[r2SCAN+rVV10] clean TiN(100), tricarbonyl(1,3-cyclohexadiene)ruthenium adsorbed on a full inhibitor layer of ethanol (bound by EtOH → C2H5O* + ½ H2; 6.7 per nm²), 1.78 nm² supercell (remark: not checked against measurements; its electronic state is in doubt): molecular adsorption energy (negative if bound) = -0.48 eV
[rev-vdW-DF2//r2SCAN+rVV10] hydroxylated monoclinic HfO2(-111), with 2.3 terminal OH and 2.3 bridging OH per nm², tetrakis(dimethylamido)hafnium adsorbed on a full inhibitor layer of aniline (bound by aniline + OH* → C6H6N* + H2O; 4.6 per nm²), less one molecule per cell,, 1.31 nm² cell (remark: not checked against measurements): molecular adsorption energy (negative if bound) = -0.61 eV
[rev-vdW-DF2//r2SCAN+rVV10] amorphous SiO₂ with 4.1 OH/nm², HfCl4 adsorbed on a full inhibitor layer of (tert-butyl)(dimethylamino)dimethylsilane (bound by SiMe2(tBu)(NMe2) + H* → SiC6H15* + C2H7N; 2.1 per nm²), less one molecule per cell,, 1.45 nm² supercell (remark: not checked against measurements; one patch of a glass that a learned potential made; the slab has a lower form): molecular adsorption energy (negative if bound) = -0.85 eV
[optB88-vdW//r2SCAN+rVV10] pristine W(110), Mo(C6H6)2 adsorbed on a full inhibitor layer of butanethiol (bound by BuSH → C4H9S* + ½ H2; 6.1 per nm²), 1.48 nm² supercell (remark: not checked against measurements; a structure isn't fully relaxed): molecular adsorption energy (negative if bound) = -0.75 eV
[optB88-vdW//r2SCAN+rVV10] Cl/NH-terminated β-Si₃N₄(0001) (6.0 Cl nm⁻², 6.0 NH nm⁻²), tricarbonyl(2,3-dimethylbutadiene)ruthenium adsorbed, 1.50 nm² supercell (remark: not checked against measurements): molecular adsorption energy (negative if bound) = -0.61 eV
[r2SCAN+rVV10] bare C54-TiSi2(001), H2O adsorbed on a full inhibitor layer of acetylacetone (enol) (bound by Hacac → C5H7O2* + H*; 2.6 per nm²), 1.57 nm² cell (remark: this method missed its lab check on layers' densities and losses; includes a rearrangement of the surface; the slab has a lower form): molecular adsorption energy (negative if bound) = -0.56 eV
[optB88-vdW//r2SCAN+rVV10] native oxide of molybdenum, modeled as amorphous MoO₃ with 4.1 OH per nm², H2O adsorbed on a full inhibitor layer of butanethiol (bound by BuSH + OH* → C4H9S* + H2O; 4.1 per nm²), 1.46 nm² supercell (remark: r2SCAN+rVV10 missed its lab check on layers' densities and losses; one patch of a glass that a learned potential made): molecular adsorption energy (negative if bound) = -0.45 eV
[r2SCAN+rVV10] bare Pt(111), tricarbonyl(trimethylenemethane)ruthenium adsorbed on a full inhibitor layer of butanal (bound by butanal → C4H7O* + ½ H2; 5.4 per nm²), less one molecule per cell,, 1.67 nm² cell (remark: not checked against measurements; the reference layer relaxed to a lower form): molecular adsorption energy (negative if bound) = -0.52 eV
[rev-vdW-DF2//r2SCAN+rVV10] pristine Cu(111), MoO2Cl2 adsorbed on a full inhibitor layer of acetic acid (bound by AcOH → C2H3O2* + ½ H2; 6.7 per nm²), less one molecule per cell,, 1.48 nm² supercell (remark: not checked against measurements; a small barrier may precede the bound state; the inhibitors move aside, over an unknown barrier): molecular adsorption energy (negative if bound) = -0.93 eV
[optB88-vdW//r2SCAN+rVV10] amorphous Al2O3 with 7.2 OH per nm², MoCl5 adsorbed on a full inhibitor layer of octylphosphonic acid (bound by OctPO3H2 → OctPO3H2*; 4.5 per nm²), 1.11 nm² cell (remark: not checked against measurements; one patch of a glass that a learned potential made; the reference layer relaxed to a lower form; the slab has a lower form): molecular adsorption energy (negative if bound) = -0.73 eV
[optB88-vdW//r2SCAN+rVV10] OH-terminated wz-CoO(0001), 5.7 bridge-bonded OH per nm², a model for cobalt's native oxide, MoO2Cl2 adsorbed on a full inhibitor layer of butanethiol (bound by BuSH + OH* → C4H9S* + H2O; 5.7 per nm²), less one molecule per cell,, 1.40 nm² supercell (remark: not checked against measurements; it binds more strongly between the inhibitors; this method nearly closes the oxide's gap): molecular adsorption energy (negative if bound) = -0.67 eV
[ωB97M-V//r2SCAN+rVV10] amorphous WO3 with 4.1 OH per nm² (a model of tungsten's native oxide), carrying the product of O-H* + Ru(dmbd)(CO)3 → O-Ru(CO)3(dmbd·H)*, H2 adsorbed, 1.46 nm² supercell (remark: not checked against measurements; one patch of a glass that a learned potential made): molecular adsorption energy (negative if bound) = -0.11 eV
[RPBE//r2SCAN+rVV10] pristine Mo(110), dimethylbis(methylcyclopentadienyl)hafnium adsorbed, 1.12 nm² supercell (remark: not checked against measurements; the adsorbed molecule has a nearly broken bond): molecular adsorption energy (negative if bound) = 0.78 eV
[optB88-vdW//r2SCAN+rVV10] bare Ta(110), HfCl4 adsorbed on a full inhibitor layer of aniline (bound by aniline → C6H6N* + ½ H2; 2.4 per nm²), less one molecule per cell,, 1.23 nm² cell (remark: not checked against measurements): molecular adsorption energy (negative if bound) = -3.02 eV
[optB88-vdW//r2SCAN+rVV10] pristine Co(0001), H2O adsorbed on a full inhibitor layer of butylphosphonic acid (bound by BuPO3H2 → PC4H10O3* + ½ H2; 5.4 per nm²), 1.47 nm² supercell (remark: r2SCAN+rVV10 missed its lab check on layers' densities and losses): molecular adsorption energy (negative if bound) = 0.00 eV
[HSE06-D3(BJ)//r2SCAN+rVV10] GaN(0001) with three OH and one H₂O per four surface Ga atoms, RuO4 adsorbed, 1.05 nm² supercell (remark: not checked against measurements; the polar slab has an unscreened field; the slab has a lower form): molecular adsorption energy (negative if bound) = -0.45 eV
[rev-vdW-DF2//r2SCAN+rVV10] silicon (100)-(2×1) surface in which every dimer carries one OH group and one hydrogen atom (OH always on the same side of the row), methoxo(methyl)bis(methylcyclopentadienyl)hafnium adsorbed, 1.18 nm² supercell (remark: not checked against measurements): molecular adsorption energy (negative if bound) = -0.96 eV
[r2SCAN+rVV10] clean distorted cubic-phase TaN(100), MoO2Cl2 adsorbed on a full inhibitor layer of acetic acid (bound by AcOH → C2H3O2* + ½ H2; 5.2 per nm²), 1.54 nm² supercell (remark: not checked against measurements; the adsorbed precursor is ionized, so this holds only at about one per cell; the ideal slab's distortion is peculiar to this cell): molecular adsorption energy (negative if bound) = -1.09 eV
[optB88-vdW//r2SCAN+rVV10] disordered RuO2 layer on Ru(0001), with 3.8 OH per nm² (a model of ruthenium's native oxide), tetrakis(dimethylamido)hafnium adsorbed on a full inhibitor layer of pyridine (bound by pyridine → pyridine*; 1.9 per nm²), 1.57 nm² cell (remark: not checked against measurements; its electronic state is in doubt; one patch of a glass that a learned potential made; the reference layer relaxed to a lower form): molecular adsorption energy (negative if bound) = -1.72 eV
[optB88-vdW//r2SCAN+rVV10] (2×1)-reconstructed Si₀.₅Ge₀.₅(100) with each dimer atom capped by one H, (tert-butyl)phosphine adsorbed, 1.22 nm² supercell (remark: not checked against measurements; one random arrangement of the alloy): molecular adsorption energy (negative if bound) = -0.47 eV
[rev-vdW-DF2//r2SCAN+rVV10] pristine Ru(0001), (cyclopentadienyl)tris(dimethylamido)hafnium adsorbed on a full inhibitor layer of butyl(dimethylamino)dimethylsilane (bound by SiMe2(nBu)(NMe2) → SiC8H20N* + ½ H2; 1.9 per nm²), less one molecule per cell,, 1.57 nm² supercell (remark: not checked against measurements): molecular adsorption energy (negative if bound) = -1.61 eV
[r2SCAN+rVV10] a-Si₂N₂O (NH₂: 1.7 nm⁻², OH: 3.4 nm⁻², NH: 3.4 nm⁻²), tricarbonyl(2,3-dimethylbutadiene)ruthenium adsorbed, 1.18 nm² supercell (remark: not checked against measurements; one patch of a glass that a learned potential made; the slab has a lower form): molecular adsorption energy (negative if bound) = -0.84 eV
[rev-vdW-DF2//r2SCAN+rVV10] amorphous Ta₂O₅ with 4.7 OH/nm², H2 adsorbed on a full inhibitor layer of ethanol (bound by EtOH + OH* → C2H5O* + H2O; 4.7 per nm²), 1.27 nm² supercell (remark: r2SCAN+rVV10 missed its lab check on layers' densities and losses; one patch of a glass that a learned potential made; the slab has a lower form): molecular adsorption energy (negative if bound) = -0.08 eV
[optB88-vdW//r2SCAN+rVV10] clean NiAl(110), MoO2Cl2 adsorbed on a full inhibitor layer of aniline (bound by aniline → C6H6N* + ½ H2; 4.3 per nm²), less one molecule per cell,, 0.92 nm² supercell (remark: not checked against measurements): molecular adsorption energy (negative if bound) = -2.15 eV